- tetragonal Au8O3S [P-42m], under biaxial strain of -0.8% in the (001) plane: DFT-PBEsol reciprocal of the direction-averaged inverse hole effective mass 0.255 m_e, total energy per atom referenced to zero strain 0.117 meV per atom, mean biaxial stress (tension positive) -0.119 GPa
- triclinic MoTe4Br [P-1], external pressure of 4 GPa: r2SCAN+rVV10 reciprocal of the direction-averaged inverse hole effective mass 0.573 m_e
- trigonal GaAl2Sb3 [P3m1]: WC (remark: doubtful: the gap is so narrow that the bands may be inverted) reciprocal of the direction-averaged inverse hole effective mass 0.073 m_e
- monoclinic Cu3In2ScO6 [C2/m]: DFT-PBEsol (remark: doubtful) reciprocal of the direction-averaged inverse hole effective mass 3.517 m_e
- orthorhombic Pb3HfTi2O9 [Cmmm]: BLYP (remark: doubtful) reciprocal of the direction-averaged inverse hole effective mass 1.695 m_e
- rhombohedral barium titanium oxide [R3m]: DFT-PBE (remark: doubtful) reciprocal of the direction-averaged inverse hole effective mass 1.610 m_e
- tetragonal BiSi2NbO8 [I-4m2]: DFT (r2SCAN) reciprocal of the direction-averaged inverse hole effective mass 0.589 m_e
- tetragonal ordered Hf0.5Zr0.5O2 [P-4m2], -1.6% strain applied along the [110] axis: DFT (r2SCAN) (remark: doubtful) reciprocal of the direction-averaged inverse hole effective mass 1.282 m_e
- monoclinic aluminum orthoniobate (AlNbO4) [P21/c]: PW91 reciprocal of the direction-averaged inverse hole effective mass 1.507 m_e
- LiLaNb2O7 [I-4m2]: DFT-PBEsol reciprocal of the direction-averaged inverse hole effective mass 1.503 m_e
- GaAlP2 [P3m1]: DFT-PBE reciprocal of the direction-averaged inverse hole effective mass 0.312 m_e
- orthorhombic HfGe2SiO8 [Cmm2]: DFT (LDA) reciprocal of the direction-averaged inverse hole effective mass 1.549 m_e, Hill-averaged shear modulus GH 137.6 GPa, Young's modulus (Voigt–Reuss–Hill average) 350.2 GPa